LDA predicts that Sr5CaSe6 in P-62m (remark: doubtful: it includes the strain energy of another functional's geometry) has an energy of mixing from CaSe and SrSe in the P63/mmc structure of 6.507 meV/atom.